Calculated properties

r²SCAN+D3(BJ) gives Cu4Zr2Se3S3 in Cm a hole effective mass (harmonic mean over directions) of 0.613 m₀ and an excess enthalpy over a mechanical mixture of C2/m Cu2ZrS3 and C2/m Cu2ZrSe3 of 10.33 meV atom⁻¹. LDA predicts that MgHgTe2 in Pmn21 has a hole effective mass (harmonic mean over directions) of 0.404 m₀. r²SCAN gives CaIn2PbBr6 in R3 a hole effective mass (harmonic mean over directions) of 2.510 m₀. r²SCAN predicts that Sc3GaAl2N6 in P3m1 (remark: doubtful) has a hole effective mass (harmonic mean over directions) of 0.868 m₀. r²SCAN gives Zn4HfSn3O12 in P-1 (remark: doubtful: two programs disagree under PBEsol) a hole effective mass (harmonic mean over directions) of 2.290 m₀. GGA-PBEsol gives Zn5OSe4 in I-4m2 a hole effective mass (harmonic mean over directions) of 0.222 m₀, a modulus of rigidity (Hill average) of 28.98 GPa, a VRH Young's modulus of 77.00 GPa, a single-crystal elastic constant C11 of 126.4 GPa and a single-crystal elastic constant C12 of 44.93 GPa. LDA gives Mg2BrI3 in Pm a hole effective mass (harmonic mean over directions) of 0.620 m₀, a modulus of rigidity (Hill average) of 10.66 GPa, a VRH Young's modulus of 26.90 GPa and a νH of 0.261. LDA gives Mg2SnGeO6 in R3 a hole effective mass (harmonic mean over directions) of 1.870 m₀ and an excess enthalpy over a mechanical mixture of R-3 MgGeO3 and R-3 MgSnO3 of 11.21 meV atom⁻¹. r²SCAN predicts that ZrSi3Ge4 in R3m has a hole effective mass (harmonic mean over directions) of 0.244 m₀. r²SCAN gives LuTeH in P-6m2 a hole effective mass (harmonic mean over directions) of 0.192 m₀. r²SCAN gives Rb3TaTeSePo2 in Cm a hole effective mass (harmonic mean over directions) of 0.782 m₀, a highest Γ-point phonon frequency of the simulation cell of 281.6 cm⁻¹ and an excess enthalpy over a mechanical mixture of Fmm2 Rb3TaSe2Po2 and Fmm2 Rb3TaTe2Po2 of -2.462 meV atom⁻¹. r²SCAN+D4 gives AgAuZnCl4 in I-4 a hole effective mass (harmonic mean over directions) of 3.298 m₀ and a highest Γ-point phonon frequency of the simulation cell of 284.1 cm⁻¹. LDA predicts that KGaO2 in I-42d has a hole effective mass (harmonic mean over directions) of 1.691 m₀, a modulus of rigidity (Hill average) of 29.45 GPa, a VRH Young's modulus of 78.24 GPa, a single-crystal elastic constant C11 of 173.1 GPa and a single-crystal elastic constant C12 of 55.97 GPa. r²SCAN gives LiY2C3O9F in P-6m2 a hole effective mass (harmonic mean over directions) of 1.719 m₀ and a highest Γ-point phonon frequency of the simulation cell of 1526 cm⁻¹. BLYP+D4+SOC gives FrCu3S2 in P-3m1 a hole effective mass (harmonic mean over directions) of 0.730 m₀, a modulus of rigidity (Hill average) of 8.80 GPa, a VRH Young's modulus of 22.92 GPa, a single-crystal elastic constant C11 of 35.94 GPa and a single-crystal elastic constant C12 of 10.96 GPa. LDA predicts that RbFeF6 in R-3m (remark: doubtful) has a hole effective mass (harmonic mean over directions) of 5.394 m₀. GGA-PBEsol gives RaSrPd2O6 in P3m1 a hole effective mass (harmonic mean over directions) of 2.885 m₀, a modulus of rigidity (Hill average) of 17.22 GPa, a VRH Young's modulus of 47.52 GPa, a highest Γ-point phonon frequency of the simulation cell of 611.9 cm⁻¹ and a νH of 0.380. r²SCAN gives BaAgAuTe2 in Cmme a hole effective mass (harmonic mean over directions) of 0.325 m₀. mBEEF predicts that Sn2Bi2STe4 in R3m has a hole effective mass (harmonic mean over directions) of 0.274 m₀. r²SCAN+D3(BJ) gives RbCsMgBr2Cl2 in I4mm a hole effective mass (harmonic mean over directions) of 1.933 m₀. BLYP predicts that BaPbF6 in R-3 (remark: doubtful) has a hole effective mass (harmonic mean over directions) of 4.541 m₀. GGA-PBEsol gives RbKPdBrCl3 in Pm (remark: doubtful) a hole effective mass (harmonic mean over directions) of 3.492 m₀. r²SCAN+D3(BJ) gives BiSbTe2Cl2 in Pm a hole effective mass (harmonic mean over directions) of 1.284 m₀. r²SCAN predicts that TlRhF6 in R-3 (remark: doubtful) has a hole effective mass (harmonic mean over directions) of 5.427 m₀.